isolated neutral Ne–V diatomic system, lowest electronic state found, positive if the V end is positive
functional: scalar-relativistic r2SCAN
dipole moment μ at an interatomic distance of 2.6 Å: -0.77 D

gaseous IrH(CH2CHCHCH2)
functional: ωB97X-D3(BJ)
total dipole moment: 2.57 D

gaseous AlH2Ph
functional: PBE0-D3(BJ)
permanent dipole moment: 1.06 D
highest occupied molecular orbital eigenvalue, ε_HOMO: -7.41 eV
computed E_gap (HOMO-LUMO): 5.74 eV
E_ZPE: 272.8 kJ/mol
standard molar entropy at 298 K: 338 J/(mol K)
harmonic ν̃ of the most intense IR band: 1912 cm^-1

gaseous Zn(N(CH3)2)(CH3)
functional: ωB97X-D3(BJ)
total dipole moment: 0.34 D

gaseous AlBr3(CO)
functional: PBE0-D3(BJ)
permanent dipole moment: 2.69 D
highest occupied molecular orbital eigenvalue, ε_HOMO: -8.32 eV
computed E_gap (HOMO-LUMO): 5.54 eV
E_ZPE: 29.0 kJ/mol
standard molar entropy at 298 K: 405 J/(mol K)
harmonic ν̃ of the most intense IR band: 482 cm^-1

gaseous MoO(N(CH3)2)F3
functional: ωB97X-D3(BJ)
total dipole moment: 6.05 D

gaseous Ni(iPr-dad)2, iPr-dad: 1,4-diisopropyl-1,4-diazabutadiene
functional: PBE0-D3(BJ)
total dipole moment: 0.10 D
orbital energy of the HOMO, ε_HOMO: -4.38 eV
computed ΔE_HOMO-LUMO: 2.81 eV
ZPVE: 1226.6 kJ/mol
standard molar entropy at 298 K: 709 J/(mol K)

gaseous GeCl2(SMe2)
functional: PBE0-D3(BJ)
permanent dipole moment: 5.03 D
highest occupied molecular orbital eigenvalue, ε_HOMO: -7.04 eV
computed E_gap (HOMO-LUMO): 5.90 eV
E_ZPE: 209.8 kJ/mol
standard molar entropy at 298 K: 426 J/(mol K)
harmonic ν̃ of the most intense IR band: 334 cm^-1

gaseous WI, name: tungsten monoiodide
functional: ωB97M-V without VV10//ωB97X-D3(BJ)
permanent dipole moment: 3.42 D

isolated neutral Ar–Mo diatomic system, lowest electronic state found, positive if the Mo end is positive
functional: scalar-relativistic r2SCAN
dipole moment μ at an interatomic distance of 0.6 Å: 2.96 D
dipole moment μ at an interatomic distance of 0.7 Å: 3.98 D
dipole moment μ at an interatomic distance of 0.8 Å: 2.59 D
dipole moment μ at an interatomic distance of 0.9 Å: 1.96 D
dipole moment μ at an interatomic distance of 1 Å: 1.28 D
dipole moment μ at an interatomic distance of 1.1 Å: 0.45 D

gaseous FeI2(CO)3, name: tricarbonyldiiodoiron
functional: ωB97M-V without VV10//ωB97X-D3(BJ)
remark: a ground state's spin is unsure
permanent dipole moment: 2.43 D

gaseous Ni(CH3N(CH3)CH2CHN(CH3)CH3)Cl2
functional: ωB97X-D3(BJ)
remark: spin-contaminated
total dipole moment: 7.64 D

gaseous Zr(C5Me5)(BH4)2Cl, from the crystal with space group P21/c, 4 formula units per primitive cell
functional: rev-vdW-DF2
permanent dipole moment: 5.50 D
average Zr–Cl bond length: 2.405 angstrom
average Zr–C bond length: 2.515 angstrom
average Zr–B bond length: 2.340 angstrom

isolated neutral K–Pb diatomic system, lowest electronic state found, positive if the Pb end is positive
functional: scalar-relativistic r2SCAN
dipole moment μ at an interatomic distance of 1.3 Å: -6.23 D
dipole moment μ at an interatomic distance of 1.4 Å: -6.60 D
dipole moment μ at an interatomic distance of 1.5 Å: -6.75 D
dipole moment μ at an interatomic distance of 1.6 Å: -6.79 D
dipole moment μ at an interatomic distance of 1.8 Å: -6.74 D
dipole moment μ at an interatomic distance of 2 Å: -6.74 D

gaseous [InH2Me]2
functional: PBE0-D3(BJ)
permanent dipole moment: 0.01 D
highest occupied molecular orbital eigenvalue, ε_HOMO: -7.67 eV
computed E_gap (HOMO-LUMO): 6.78 eV
E_ZPE: 255.0 kJ/mol
standard molar entropy at 298 K: 411 J/(mol K)
harmonic ν̃ of the most intense IR band: 1185 cm^-1

isolated neutral Fe–Ag diatomic system, lowest electronic state found, positive if the Ag end is positive
functional: scalar-relativistic r2SCAN
dipole moment μ at an interatomic distance of 0.3 Å: 1.01 D
dipole moment μ at an interatomic distance of 0.35 Å: 2.31 D
dipole moment μ at an interatomic distance of 0.4 Å: 2.32 D
dipole moment μ at an interatomic distance of 0.45 Å: 2.65 D
dipole moment μ at an interatomic distance of 0.5 Å: 0.93 D
dipole moment μ at an interatomic distance of 0.6 Å: 0.26 D